Computed values

Na3P3O6N3H3·H2O (C2) by r²SCAN (remark: signs depend on the cell's orientation) => piezoelectric coefficient e34 0.10 C m⁻², piezoelectric coefficient e36 0.01 C m⁻²
Pt5AgSi (P4/mmm) by r²SCAN => relative change in cell parameter a (%) for a relative volume change of 1% 0.30, percent expansion of the c axis for 1% volume expansion 0.40